Computed values

Compound; Case; Method; Remark; Result
alpha-cristobalite SiO2 (101) surface carrying 4.9 × 10¹⁴ single silanols/cm²; band of the Si-O stretch of OH bonded to Ga and Si (one mode per cell) at the reacting site after the step O-H* + GaMe3 → O-GaMe2* + CH4, 1.6 nm² supercell; PBEsol; "not checked against measurements; the product may have lower forms"; IR intensity per cell with the field normal to the surface 44 km/mol
bare Mo(110); "band of the bend of SiH bonded to three Mo (the lower in wavenumber of 2 such; one mode per cell) at the reacting site before the step SiH3* → SiH2* + H* (earlier: SiH4 dissociates at its bond to H), 1.1 nm² cell"; r2SCAN+rVV10; not checked against measurements; IR intensity per cell with the field normal to the surface 1.1 km/mol
Ge(100)-p(2×2) (clean, buckled dimers); band of the Mo-Cl stretch of Cl bonded to Mo (one mode per cell) at the reacting site before the step MoO2Cl* → MoO2* + Cl* (earlier: MoO2Cl2 dissociates at its bond to Cl), 1.3 nm² supercell; PBEsol; "not checked against measurements; rough, from few k-points"; integrated IR absorption intensity per cell, summed over both in-plane polarisations 74 km/mol
Ru(0001), with a quarter layer of O in hcp hollows (2×2); "band of the in-plane vibration of H bonded to three Ru (the lower in wavenumber of 2 such; 2 modes per cell) at the reacting site after the step H2 → H* + H* (H2 dissociates at a bond to H), 1.0 nm² supercell"; r2SCAN+rVV10; "not checked against measurements; the product may have lower forms"; IR intensity per cell with the field normal to the surface 0.8 km/mol
otherwise H-passivated Si(001)-(2×1) surface; band of the symmetric Si-H stretch of SiH3 bonded to Si (one mode per cell) at the reacting site after the step SiH3Cl(g) → SiH3* + Cl* (at the two atoms of one dimer (bare Si and bare Si)), 2.4 nm² supercell; PBEsol; "not checked against measurements; the product may have lower forms"; IR intensity per cell with the field normal to the surface 12 km/mol
Ir(111) with no preadsorbed species; band of the symmetric Ir-O stretch of O bonded to three Ir (one mode per cell) at the reacting site after the step MoO2Cl2 → MoOCl2* + O*, 1.0 nm² supercell; rev-vdW-DF2; "not checked against measurements; the product may have lower forms"; IR intensity per cell with the field normal to the surface 1.6 km/mol
HfO2(001) (monoclinic, hydroxylated, 7.6 bridging OH/nm²); "band of the skeletal bend at Hf bonded to six O (mixed with the Mo-O stretch of O bonded to two Hf and Mo; skeletal bend at Mo bonded to Cl and five O; one mode per cell) at the reacting site before the step O-H* + O-MoO2Cl* → (O)2MoO2* + HCl (earlier: MoO2Cl2 binds at O-H and loses Cl as HCl), 1.1 nm² supercell"; PBEsol; "not checked against measurements; less sure, as it couples to atoms that were held"; IR intensity per cell with the field normal to the surface 18 km/mol
amorphous Si3N4 slab bearing 4.3 NH2 and 4.3 NH per square nanometer of surface; "band of the antisymmetric N-H stretch of NH2 bonded to Si (the lower in wavenumber of 2 such; one mode per cell) at the reacting site before the step N-H* + Hf(NMe2)4 → N-Hf(NMe2)3* + HNMe2, 1.2 nm² supercell"; PBEsol; "not checked against measurements; one small patch, and a learned potential made the glass"; IR intensity per cell with the field normal to the surface 2.8 km/mol
bare (110) surface of rutile SnO2; "band of the antisymmetric Sn-O stretch of O bonded to Hf and three Sn (the lower in wavenumber of 2 such; one mode per cell) at the reacting site after the step HfCl4 → HfCl3* + Cl*, 1.3 nm² supercell"; PBEsol; "not checked against measurements; the product may have lower forms; less sure, as it couples to atoms that were held; rough, from few k-points"; integrated IR absorption intensity per cell, summed over both in-plane polarisations 500 km/mol
amorphous InGaZnO4 surface carrying 6.9 × 10¹⁴ OH/cm²; band of the Ga-O stretch of OH bonded to Ga (one mode per cell) at the reacting site after the step O-H* + Si(OEt)4 → O-Si(OEt)3* + EtOH, 1.2 nm² supercell; PBEsol; "not checked against measurements; one small patch, and a learned potential made the glass; the product may have lower forms; rough, from few k-points"; integrated IR absorption intensity per cell, summed over both in-plane polarisations 77 km/mol
saturated AlN(10-10) with one Al–NH2 bond per topmost Al and one N–H bond per topmost N; "band of the rock of NH2 bonded to Hf (the lower in wavenumber of 2 such; 2 modes per cell) at the reacting site before the step N-H* + N-Hf(NH2)3* → (N)2Hf(NH2)2* + NH3 (earlier: HfCl4 binds at N-H and loses Cl as HCl, then NH3 replaces the grafted group's Cl with NH2, releasing HCl (three times)), 0.9 nm² supercell"; PBEsol; "not checked against measurements; another conformer than in r2SCAN+rVV10; less sure, as it couples to atoms that were held; rough, from few k-points"; integrated IR absorption intensity per cell, summed over both in-plane polarisations 610 km/mol
clean Si0.75Ge0.25(001)(2×1); band of the symmetric As-H stretch of AsH2 bonded to Si (one mode per cell) at the reacting site after the step AsH3(g) → AsH2* + H* (at the two atoms of one dimer (bare Si and bare Si)), 2.4 nm² supercell; rev-vdW-DF2; "not checked against measurements; the product may have lower forms"; IR intensity per cell with the field normal to the surface 0.1 km/mol